Calculated properties

| compound | case | functional | remark | binding energy relative to the solute's most stable bulk Mo site, negative when bound [eV] |
|---|---|---|---|---|
| O on an interstitial site of the asymmetric 48.9° Σ51 grain boundary (1 -4 0)/(-10 -2 7) in bcc Mo | site ranked 3 of 121 from the most stable by a learned potential, 0.81 solute atoms per nm² | r2SCAN meta-GGA | not checked against measurements; the solute changed the boundary's structure | -2.77 |